Compound	Symmetry	Case	Theory	Remark	Result
MgZn2S2Se	Cm	In substituting for Mg, 1 in 6	HSE06 hybrid DFT	-	calculated largest gap near EF 2.192 eV; calculated occupied-unoccupied gap 0.000 eV
BiSbSeTe2	R-3m	-	rVV10	-	formation energy from the elements -0.24 eV per atom
AsHgPd5	P4/mmm	Hg_i (q = 0) center, 28-site supercell, all Δμ = 0 relative to the elemental phases	DFT (PBEsol)	-	formation energy E_f 1.52 eV
Fe2Ni4Pt (010)	Cm	3.9 Å thin film	r2SCAN meta-GGA	-	electron work function 4.40 eV
Ta2Co3Si	P63/mmc	(10-10) surface, 8.3 Å film	HISS	-	calculated band gap 0.00 eV
InS3Si	P-31m	2D form, layer count 1	MS1	-	electron affinity (EA) 3.99 eV
AlIn2N2P (010)	Imm2	5.0 Å thin film	DFT-LDA	-	electron work function 4.32 eV
MgCd2Te3	Cmc21	(110) surface, 9.0 Å film	HSE06 hybrid DFT	-	E_vac − E_VBM 6.10 eV
MgPd5Te	P4/mmm	I_Te center, 1 out of 4	r2SCAN meta-GGA	-	a-axis lattice constant 4.030 Å; lattice constant c 7.370 Å; average bond length at the dopant site (8 nearest neighbors) 2.712 Å; volume change per atom 0.767 %
SSb2Y3 (10-10)	P-3m1	14.4 Å thin film	r²SCAN+rVV10	-	γ_surf 1.55 J/m²
MgPd2Pt5 (100)	I4/mmm	9.7 Å thin film	EAM (force field)	-	γ_surf 1.76 J/m²
Cu2HgSSe3Si	Cm	-	HSE06 hybrid DFT	-	calculated band gap 1.14 eV
CdInIrSr2	Cm	-	r²SCAN+SOC	doubtful: it includes the strain energy of another functional's geometry	energy relative to the composition-weighted average of Sr2IrCd2 and Sr2IrIn2 in their C2/m forms 5.580 meV atom⁻¹
Ba2HfS8SnSr2	Pm	-	DFT (PBEsol)	-	formation energy from the elements -1.65 eV per atom
SrSnS2F	P4/nmm	(100) surface, 3.9 Å film	r2SCAN meta-GGA	-	average nearest-neighbor distance 2.434 Å; distance between the top and bottom atomic planes of the slab 3.278 Å; minimum atomic pair distance r_min 2.400 Å
Cd3S3Te2Zn2	Cm	-	PET-OMat-S (machine-learned potential)	-	cell volume per atom 27.3 Å³/atom